Task: estimate the HSE06 ΔSCF result for a Si atom (bonded to 1 O at 1.66 Å and 3 Si at 2.37 to 2.61 Å; 1.4 Å from the defect's centre; 0.9 Å into the Si from the interface) at an O vacancy (charge 0; 0.4 Å into the Si from the interface) in a stack of (001)Si/SiO2 structure (model no. 3) (remark: atoms' shifts narrowly missed their lab check; one small model of the interface; the frozen core made Si's shifts 12% too large in test molecules).
Answer: Si 2p binding energy minus its mean over interior atoms of the silicon without the defect 1.17 eV

Task: estimate the r2SCAN ΔSCF result for a substitutional Te dopant in Si (silicon) (charge +2, atom: Si with 3 Si at 2.35 Å and 1 Te at 2.62 Å, 2.6 Å from the defect) (remark: such values missed their lab check; one k-point can split like atoms by about 0.3 eV; the frozen core may make Si's shifts 10 to 20% too large).
Answer: E_B(Si 2p) − E_B(Si 2p, perfect crystal) 1.29 eV, Si 2p BE shift due to initial-state effects, relative to the perfect lattice 1.33 eV and screening contribution to the Si 2p binding-energy shift with respect to the pristine crystal -0.04 eV

Task: estimate the PBEsol ΔSCF on HSE06 geometries result for a Si atom (bonded to 3 O at 1.63 to 1.64 Å and 1 Si at 2.46 Å; 1.4 Å from the defect's centre; 3.8 Å into the amorphous SiO2 from the interface) at an O vacancy (charge 0; 4.0 Å into the amorphous SiO2 from the interface) in a stack of SiO2 on 4H-SiC(11-20) (remark: atoms' shifts narrowly missed their lab check; one small model of the interface; the frozen core made Si's shifts 12% too large in test molecules).
Answer: ΔE_B(Si 2p) relative to the same atom in the defect-free system -0.55 eV, initial-state term of ΔE_B(Si 2p) relative to the same atom in the defect-free model -0.08 eV and final-state contribution to the Si 2p core-level shift relative to the same atom without the defect -0.47 eV